Calculated properties

| crystal | system | theory | closest Cl(ads)–Si(surf) contact [Å] |
|---|---|---|---|
| atomic Cl coadsorbed with a pre-existing N(CH3)2 adlayer (3.6 nm⁻²) on Si-terminated CoSi2(111) | surface cell area 1.12 nm² | rev-vdW-DF2 | 2.21 |